compound, symmetry, case, theory, remark, result
CaCe3Se4, "Cmmm, #65", -, r²SCAN, doubtful, average volume per atom 27.2 Å³/atom
CaGa2P4Sr2, "P1, #1", uniaxial strain ∥ [100]: +1.5%, r²SCAN, -, longest Ga–X distance (X = first-shell neighbor) 2.454 Å